Formula & Space group & System & Method & Remark & Result \\
\hline
Hf$_3$TiAs$_4$ & P3m1 & Nb substitutional on Ti (Nb$_\text{Ti}$), site fraction 1/4 & r2SCAN meta-GGA & - & density of states within about 0.4 eV of the Fermi energy 0.364 states/eV per atom \\
Zr$_3$Ta$_2$AlC$_2$(11$\bar{2}$0) surface & P3m1 & t$_{film}$ = 6.3 Å & r2SCAN meta-GGA & - & calculated band gap E$_g$ 0.00 eV \\
Mg$_2$Cd$_4$S$_3$Se$_3$ & P3m1 & neutral Se vacancy defect (Vac$_\text{Se}$) (next to 3 Cd and 1 Mg), 48-atom supercell, elemental reference states & AM05 & doubtful: it includes the strain energy of another functional's geometry & E$_f$ 3.14 eV \\
SrYCuSe3 & P21/m & - & PET-OMat-S (machine-learned potential) & - & lowest q = 0 optical phonon frequency ν$_{opt}$ (minus sign if imaginary) 49.25 cm-1 \\
Sr$_2$Ag$_2$Ga(100) surface & C2/c & t$_{film}$ = 10.0 Å & HSE06 hybrid DFT & doubtful: it includes the strain energy of another functional's geometry & surface energy per unit area 0.53 J/m² \\
La$_3$Pd$_3$Ge(010) surface & Imm2 & t$_{film}$ = 6.5 Å & HSE06 hybrid DFT & - & calculated band gap E$_g$ 0.00 eV \\
BaSn2Ge2 & I4/mmm & (100) surface, 4.9 Å film & HSE06 hybrid DFT & - & work function φ 3.54 eV \\
NaAlP2Se6 & C2 & sheet, 2 layers & HSE12 & doubtful: differences from other cells or methods may come from unequal k-meshes, smearings or other settings & calculated band gap E$_g$ 3.41 eV \\
Fe$_{13}$Ge$_3$ & Pm$\bar{3}$m & Cu substitutional on Ge (Cu$_\text{Ge}$), site fraction 1/6 & PBEsol+DMFT & - & maximum dynamically screened moment of a d shell in the paramagnetic state 2.399 μ_B; max. instantaneous d moment 2.643 μ_B \\
La$_6$GaSn$_2$ & P$\bar{6}$2m & - & PET-OMAD-S (machine-learned potential) & - & elastic stiffness c44 15.21 GPa; VRH Poisson's ratio 0.415; isotropic aggregate V$_P$ 2.955 km/s; aggregate shear-wave velocity V$_S$ 1.129 km/s; Debye temperature from elastic wave velocities 121.4 K \\
GaAlCl$_4$ & P2$_1$/c & Se substitutional on Cl (Se$_\text{Cl}$) (site 2 of 4), site fraction 1/16 & SCAN+rVV10 & - & total magnetic moment per cell 1 μ_B; maximum local spin moment 0.312 μ_B \\
Mn$_3$B$_2$ & P4/mbm & - & HSE06 hybrid DFT & - & density of states within about 0.4 eV of the Fermi energy 0.458 states/eV per atom; degree of spin polarisation around E$_F$ -21.74 %; maximum local spin moment 3.122 μ_B \\
Cs$_4$SSe & R$\bar{3}$m & - & HISS & - & calculated maximum bandgap in the neighbourhood of the Fermi energy 3.015 eV; calculated E$_{LUMO}$ − E$_{HOMO}$ 3.015 eV \\
Rb$_2$LiAs & Cmcm & - & r2SCAN meta-GGA & - & calculated maximum bandgap in the neighbourhood of the Fermi energy 1.062 eV; calculated E$_{LUMO}$ − E$_{HOMO}$ 1.062 eV \\
HfTeH2 & R3m & (11-20) surface, 7.1 Å film & HSE06 hybrid DFT & - & surface energy per unit area 0.58 J/m² \\
TaPt$_2$S$_3$Se$_3$ & Cm & atomically thin sheet, 1-layer slab & rev-vdW-DF2 & - & ΔH$_f$ -0.50 eV atom⁻¹ \\